Ni(CH₃C(O)CHC(CH₂)O)(ads) on NiAl(100) with outermost Al layer; rev-vdW-DF2; r_max(C–O), adsorbate-internal bonds 1.48 angstrom